Within r2SCAN+D3(BJ)-ATM, LaMgNO [Pmc2_1] (remark: doubtful) is found to have a direction-averaged hole mass mh (harmonic mean) of 1.067 mₑ.
Mg3ZnGe2O8 [P-3m1] was studied in r2SCAN+rVV10, where its direction-averaged hole mass mh (harmonic mean) equals 1.495 mₑ.